When Pb2ZrTiO6 (space group I4/m) is calculated with PBEsol (remark: doubtful: it includes the strain energy of another functional's geometry), the E_form is -2.43 eV atom⁻¹.